First-principles data

compound; case; method; remark; net Si growth per cycle (400 °C) [atoms/nm²]; net Ti growth per cycle (400 °C) [atoms/nm²]
thermal ALD of TiSi2 on Si-terminated C54-TiSi2(111) from TiCpCl3, then Si2Cl6, then H2; doses: 10 Pa for 2 s then 100 Pa for 10 s then 100 Pa for 10 s, with 5 s purges; a mean-field microkinetic model on RPBE//rev-vdW-DF2 (worse than guessing on published processes); "this model missed its lab check; the model has no sink for the precursor's carbon, so any that stays limits growth; saturation is unsure, as dense layers rebuild the surface; no growth of TiSi2; that may be false, as this functional puts deposition too far uphill"; 0.00; 0.00